Calculated properties

DFT (r2SCAN) predicts that the C-N pair (interstitial C and interstitial N) in Ru (P63/mmc) (96-site supercell, 2.68 Å apart, sharing 2 host neighbours, C beside 6 Ru, N beside 6 Ru) has a change in the relaxation volume on pairing of -0.2 Å³, a largest displacement of a host atom of 0.22 Å, a Bader charge of C of -0.82 e, a shortest C-Ru distance of 2.00 Å, a Bader charge of N of -1.08 e and a shortest N-Ru distance of 2.00 Å.